intermetallic La$_5$Ag$_3$ (P4/mmm) by r2SCAN (remark: metallic, and in good metals electrons carry most of the heat) → bulk modulus divided by modulus of rigidity 1.94, longitudinal sound velocity 3.06 km s⁻¹, shear sound velocity 1.69 km s⁻¹, average elastic wave velocity v$_m$ 1.89 km s⁻¹, θ$_D$ 179 K, amorphous limit of the lattice thermal conductivity 0.37 W m-1 K-1